{"formula": "cubic TiMo2Al", "sg": "#216", "case": "Ni-for-Al substitution, site fraction 1/16", "xc": "rev-vdW-DF2", "DOS near E_F (about ±0.4 eV) [states/eV per atom]": 0.848}
{"formula": "tetragonal Pt3Cu2Al3", "sg": "#99", "case": "neutral antisite Al on the Cu sublattice (next to 8 Al and 4 Pt), 32-atom host supercell", "xc": "DFT (PBEsol)", "DOS near E_F (about ±0.4 eV) [states/eV per atom]": 0.379}
{"formula": "ε-FeSi-type nickel monosilicide", "case": "Pd-for-Si substitution, site fraction 1/16", "xc": "DFT (LDA)", "remark": "doubtful: it includes the strain energy of another functional's geometry", "substitution energy E_sub [eV]": -1.45}
{"formula": "tetragonal TiMnSb", "sg": "#129", "case": "(0 0 1) surface, thickness t = 6.0 Å", "xc": "DFT (r2SCAN)", "surface formation energy [J m⁻²]": 0.63}
{"formula": "rhombohedral Ni2Sn3", "sg": "#167", "xc": "DFT (LDA)", "remark": "doubtful: the cell is unstable against strain in DFT", "bulk modulus B_0 [GPa]": 106}
{"formula": "hexagonal Nb4CuGaC2", "sg": "#187", "xc": "DFT (r2SCAN)", "remark": "doubtful: it includes the strain energy of another functional's geometry", "formation energy per atom [eV per atom]": -0.48}
{"formula": "rhombohedral Co2PdNi5", "sg": "#160", "case": "(11-20) surface, thickness t = 3.8 Å", "xc": "DFT (r2SCAN)", "surface formation energy [J m⁻²]": 2.21}
{"formula": "trigonal LaIrSbO6", "sg": "#149", "xc": "DFT (PBEsol)", "cell volume per atom [Å3/atom]": 13.8}
{"formula": "tetragonal Zr2NbSi2", "sg": "#127", "case": "(1 0 0) surface, thickness t = 10.3 Å", "xc": "DFT (r2SCAN)", "DOS near E_F (about ±0.2 eV) [states/eV per atom]": 0.768}
{"formula": "orthorhombic BeHgZnTe3", "sg": "#44", "case": "(0 1 0) surface, thickness t = 8.5 Å", "xc": "DFT (PBEsol)", "surface formation energy [J m⁻²]": 0.30}
{"formula": "tetragonal Nb8Mn", "sg": "#139", "case": "(1 0 0) surface, thickness t = 4.8 Å", "xc": "optB88-vdW", "remark": "doubtful: it includes the strain energy of another functional's geometry", "surface formation energy [J m⁻²]": 2.58}
{"formula": "cubic Cs2GeBr6", "sg": "#225", "case": "neutral vacant Ge site, 36-atom cell, μ_i = μ_i(pure element)", "xc": "DFT (PBEsol)", "E_form [eV]": 4.75}
{"formula": "PuRh2Si2", "sg": "I4/mmm", "case": "Al substituting for Si, 1 in 10", "xc": "DFT (PBEsol)", "remark": "not the ground state", "DOS near E_F (about ±0.4 eV) [states/eV per atom]": 1.573, "spin polarization near the Fermi level [%]": 71.76, "total spin moment m_s of the cell [μB]": 26.79, "max. atomic spin moment m_s [μB]": 4.866}
{"formula": "Mn2Rh6B", "sg": "Fm-3m", "case": "neutral B interstitial, 36-atom cell", "xc": "HISS", "remark": "doubtful: the result may have an error that comes from the set-up or the analysis", "max. atomic spin moment m_s [μB]": 4.455}
{"formula": "hexagonal Ba3IrC3N3", "sg": "#176", "case": "(0001) surface, thickness t = 11.4 Å", "xc": "DFT (r2SCAN)", "average nearest-neighbor distance [Å]": 1.760, "separation of the film's two opposite outermost atomic planes [Å]": 8.674, "shortest interatomic distance [Å]": 1.233}
{"formula": "rhombohedral KMg2Zn2Bi3", "sg": "#166", "xc": "DFT (PBEsol)", "cell volume per atom [Å3/atom]": 29.7}
{"formula": "trigonal ordered GaTe0.125Se0.625S0.25", "sg": "#156", "case": "neutral vacant S site (site 2 of 2), 48-atom cell, μ_i = μ_i(pure element)", "xc": "r²SCAN+rVV10", "remark": "doubtful: it includes the strain energy of another functional's geometry", "E_form [eV]": 3.78}
{"formula": "CdIn2O4", "sg": "I41/amd", "case": "Ge substituting for Cd, 1 in 4", "xc": "DD-r²SCANH", "remark": "doubtful", "calculated largest energy gap near the Fermi level [eV]": 1.709}
{"formula": "Ce4B3C5", "sg": "Pmm2", "xc": "MS-B86bl", "calculated band gap E_g [eV]": 0.00}
{"formula": "tetragonal CoPtCu2", "sg": "#119", "case": "(1 0 0) surface, thickness t = 5.5 Å", "xc": "DFT (LDA)", "DOS near E_F (about ±0.2 eV) [states/eV per atom]": 1.314, "spin polarization near the Fermi level [%]": -71.98, "max. atomic spin moment m_s [μB]": 1.874}
{"formula": "hexagonal PdPtGe", "sg": "#186", "case": "neutral vacant Pd site, 36-atom host supercell", "xc": "DFT (r2SCAN)", "DOS near E_F (about ±0.4 eV) [states/eV per atom]": 0.331}
{"formula": "Ti2SnN", "case": "film with its surfaces parallel to the (11-20) planes, thickness ≈ 8 Å, indices referred to the ordered cell, Pb substituted for the outermost Sn", "xc": "hybrid DFT (HSE06)", "DOS near E_F (about ±0.2 eV) [states/eV per atom]": 0.365}
{"formula": "orthorhombic MoPt2Ge3", "sg": "#26", "case": "neutral vacant Ge site (next to 2 Ge, 1 Mo and 5 Pt), 24-atom host supercell", "xc": "DFT (r2SCAN)", "average outward relaxation of the first-neighbor shell around the defect [Å]": -0.031, "largest displacement magnitude among host-lattice atoms [Å]": 0.097}
{"formula": "trigonal Ti2Co3Ga", "sg": "#164", "case": "(10-10) surface, thickness t = 7.1 Å", "xc": "r²SCAN+rVV10", "remark": "doubtful: it includes the strain energy of another functional's geometry", "surface formation energy [J m⁻²]": 2.92}